Simulation summary

monoclinic HfO2(-111), initially bare, with O replaced by 2 F at 10.7 per nm², recoil ejection of HfF5 from the surface, collective kick of the HfF5 unit (shared ligands in) along the surface normal, outward, 2 Hf–F and 3 F–Hf bonds to the surface, Hf at −1.89 Å relative to the highest atom, 1.31 nm² cell, 0 K, one 8.789 eV trajectory
functional: r2SCAN molecular dynamics
remark: may be off, as the trajectory didn't conserve energy well
ΔPE at 318 fs: 6.08 eV
ΔPE at 383.99 fs: 5.45 eV
ΔPE at 416.76 fs: 5.67 eV

H-terminated Ge(100)-(2×1) (one H per dimer atom), etch step (*Ge)2(*GeH)Ge• + CF4(g) → (*Ge)2(*GeH)GeF + CF3(g) (the dangling bond taking F from CF4), 1.28 nm² surface cell
functional: transition-state theory on r2SCAN+rVV10
remark: this method missed its lab check on barriers; semilocal DFT tends to lower or remove radicals' barriers
base-10 logarithm of the reaction rate in s⁻¹ per unoccupied site, starting from the gaseous reactant at 1 Torr and 25 °C: -19.4
base-10 logarithm of the reaction rate in s⁻¹ per unoccupied site, starting from the gaseous reactant at 1 Torr and 250 °C: -9.5
base-10 logarithm of the reaction rate in s⁻¹ per unoccupied site, starting from the gaseous reactant at 1 Torr and 600 °C: -3.9
base-10 logarithm of the first-order rate constant in s⁻¹ for reaction of the adsorbed reactant at 25 °C: -12.2
base-10 logarithm of the first-order rate constant in s⁻¹ for reaction of the adsorbed reactant at 250 °C: -1.3

the reaction N2O* → N2* + O* on Rh(111) precovered with 3.0 PF3 per nm², 1.01 nm² cell
functional: RPBE//rev-vdW-DF2
intrinsic activation energy of the surface step, from the adsorbed reactant: 0.53 eV
reverse activation energy relative to the separately adsorbed products: 2.77 eV
apparent activation energy relative to the gas-phase reactant: 0.52 eV
transition-state destabilization relative to the clean surface, both energies referenced to the gas (positive = less stable): 0.13 eV

amorphous In-Ga-Zn oxide (In:Ga:Zn = 1:1:2), In atom (neighbours O at 2.09, 2.11, 2.16, 2.20 and 2.21 Å; nearest metal In at 3.03 Å; 6.34 Å from the defect) at an O vacancy with one H 3.1 Å away (charge 0; as H on metal; the missing O was bonded to 2 Ga and 1 Zn; the metals nearest to the vacant site are In at 1.9 Å, Zn at 2.2 Å, Ga at 2.7 Å, In at 3.0 Å and Ga at 3.1 Å)
functional: HSE06 on r2SCAN geometries
remark: a learned potential made the glass; it may ionize in a larger cell; this form is never the stable one in HSE06
s-orbital spin population in the atom's PAW sphere: 0.001 electrons
p-electron spin moment of the atom within its PAW sphere: 0.000 electrons
d-orbital spin population in the atom's PAW sphere: 0.000 electrons

Si0.5Ge0.5(100)-p(2×2) (clean, asymmetric-dimer model), N atom (in FN; bonded to F, and to Si and Ge of the surface) of reacted NF3 (split into FN (on Ge and Si), F (on Si) and F (on Ge)), surface coverage 0.82 nm⁻²
functional: HSE06 ΔSCF on r2SCAN+rVV10 geometries
remark: not checked against measurements; one random arrangement of the alloy; other products may be lower; less sure, as electrons probably drifted into a level that the hole pulls down
N 1s chemical shift referenced to the nitrogen atom bonded to 3 F in the free NF3 molecule: -10.59 eV

non-crystalline In–Ga–Zn oxide with [In]:[Ga]:[Zn] = 2:1:2, O atom (bonded to 2 In and 1 Zn; to 2 In, 1 Ga and 1 Zn without the defect; 3.42 Å from the defect) at interstitial H (charge -1; as a hydroxyl; nearest metals In at 2.6 Å, In at 2.7 Å, Ga at 2.7 Å, In at 2.8 Å and In at 3.0 Å)
functional: LAK on r2SCAN geometries
remark: such values missed their lab check; a learned potential made the glass; it may ionize in a larger cell; metals trap two of the electrons, and in HSE06 such forms are almost never as stable as charge +1; includes a lasting rearrangement of the glass
¹⁷O quadrupolar coupling constant C_Q: 4.18 MHz

1L-HfSe2 on polar 1L-Al2Se3 (α-In2Se3 type), 1×1 HfSe2 overlayer on the sixfold side of a 1×1 polar layer strained to match it, polarization directed away from the overlayer
functional: rev-vdW-DF2
remark: not checked against measurements
vacuum-aligned VBM of HfSe2 (vacuum taken below the polar layer): -3.883 eV
conduction band offset of HfSe2 relative to the polar layer: -0.268 eV
E_CBM(HfSe2) − E_vac(below the polar layer): -3.418 eV

amorphous InZnO_x (In/Zn = 5/1), In atom (bonded to 5 O at 2.08 to 2.15 Å), defect-free, melt-quenched sample 3
functional: HSE06 on r2SCAN geometries
remark: such values missed their lab check, which had only other elements; a learned potential made the glass; the sign means little, as η is near 1
¹¹⁵In quadrupolar coupling constant C_Q: -132 MHz

tetragonal NbAl3 (I4/mmm), vacancy-assisted osmium migration, occupying the Al lattice site, associated with a missing Al atom
functional: PBEsol on r2SCAN geometries
remark: not checked against measurements
solute–vacancy binding energy (positive = attractive): 0.10 eV

wurtzite AlN (P63mc), gallium-hafnium pair (GaAl–HfAl), charge 0, spin 1/2, about C1 symmetry, nucleus: Al with 4 N at 1.87 to 1.90 Å, 5.34 Å from the atom with the most spin
functional: DFT-HSE06
remark: the isotropic part lacks core polarization
²⁷Al Fermi contact coupling A_iso: 24.3 MHz
b(²⁷Al) = (A∥ − A_iso)/2: 1.19 MHz

Zn4SeS3 (P-43m), Pb on Zn's site, an ordered alloy
functional: DFT-HSE06
emission linewidth at 300 K for electron capture by the +1 charge state: 0.37 eV

non-crystalline In–Ga–Zn oxide with [In]:[Ga]:[Zn] = 1:3:2, 96 O atoms, defect-free, melt-quenched sample 6
functional: DFT-r2SCAN
remark: not checked against measurements; a learned potential made the glass
O 1s XPS binding energy shift from the all-O average (initial-state approximation, mean of the 11 sites bonded to 1 In and 2 Ga): -0.01 eV
average O 1s binding energy of the 3 atoms bound to 1 In, 2 Ga and 1 Zn relative to that of all O atoms (initial-state approximation): 0.16 eV
average O 1s binding energy of the 10 atoms bound to 1 In, 1 Ga and 1 Zn relative to that of all O atoms (initial-state approximation): -0.20 eV
average O 1s binding energy of the 12 atoms bound to 1 In, 1 Ga and 2 Zn relative to that of all O atoms (initial-state approximation): 0.10 eV